DFT results

We ran r²SCAN+rVV10 with HSE06 band edges on a film of Ta2N(10-10) [P-31m] on MgCN2(01-12) [R-3m] (remark: this method failed a lab check: a barrier's change between two metals on one substrate) and found that its Φ_Bn is 2.01 eV and its Φ_Bp is 3.02 eV. When the AgCoO2(0001) [P6_3/mmc]/Ga2O3(0001) [R-3c] heterojunction is calculated with r²SCAN+rVV10 with HSE06 band edges, the valence band step from the substrate to the film is 2.48 eV and the conduction band step from the substrate to the film is 0.639 eV. When Os(0001) on Ga2O3(100) (β-gallia structure) is calculated with r²SCAN+rVV10 (remark: this method failed a lab check: a work of adhesion's change between two substrates), the work of separation is 1.14 J/m², the work of adhesion (capped at twice the metal surface energy) is 1.14 J/m² and the Young's contact angle is 133 degrees. We ran r²SCAN+rVV10 with HSE06 band edges on YOI on GaGeTe (remark: this method failed a lab check: barrier for holes) and found that its valence band step from the top layer to the bottom layer is 1.58 eV. We ran r²SCAN+rVV10 on Fm-3m Al(110) on R-3m Pt2Te3(0001) and found that its work of separation is 0.724 J/m², its shortest film–substrate distance is 2.69 angstrom and its contact potential difference Φ(film) − Φ(substrate) is -0.432 eV. When LaCuO2(01-12) [R-3m] deposited on GeSe(100) [Pnma] is calculated with r²SCAN+rVV10, the work of separation is 0.607 J/m², the shortest film–substrate distance is 2.00 angstrom and the potential step due to the interface dipole is -1.00 eV. When ScSb(100) [Fm-3m] deposited on Sr2TiO4(001) [I4/mmm] is calculated with r²SCAN+rVV10, the shortest film–substrate distance is 1.86 angstrom and the potential step due to the interface dipole is 2.23 eV. We ran r²SCAN+rVV10 with HSE06 band edges on a film of CuS2(100) [Pa-3] on CoO(100) [Fm-3m] (remark: this method failed a lab check: a barrier's change between two metals on one substrate) and found that its Φ_Bn is 2.07 eV and its Φ_Bp is 1.54 eV.